Calculated properties

| formula | system | functional | remark | log10 of the rate constant of the reaction from the adsorbed state in s⁻¹ (250 °C) |
|---|---|---|---|---|
| amorphous HfO2 film surface with an areal OH density of 6.7/nm² | reaction HfCl4 → HfCl3* + Cl* at a full inhibitor layer of dichlorodimethylsilane (bound by SiMe2Cl2 + H* → SiC2H6Cl* + HCl; 3.3 per nm²), less one molecule per cell,, surface cell area 1.19 nm², p = 10 Pa | transition-state theory on rev-vdW-DF2//r2SCAN+rVV10 | not checked against measurements; an unconfirmed saddle; one patch of a glass that a learned potential made; with estimated vibrations | -0.6 |